A Zn atom (in C2H5OZn; bonded to O, and to 2 O of the surface) of the adsorbed product of the step O-ZnEt* + H2O2 → O-Zn(OEt)* + H2O (earlier: ZnEt2 binds at O-H and loses Et as C2H6) on hydroxylated wurtzite ZnO(0001) surface with 5.6 OH per nm² in bridge sites (at a coverage of 0.92/nm²) was studied in r²SCAN ΔSCF on r²SCAN+rVV10 geometries (remark: its lab check passed, but had no case like this; the slab has an unscreened polarization field; the slab's own field lowers the top's lines by roughly 0.2 eV against the substrate's; the product may have lower forms), where its EB(Zn 2p3/2) − EB(substrate Zn 2p3/2) equals 0.42 eV and its Zn 2p3/2 CLS in the initial-state approximation, relative to the substrate peak equals 0.26 eV.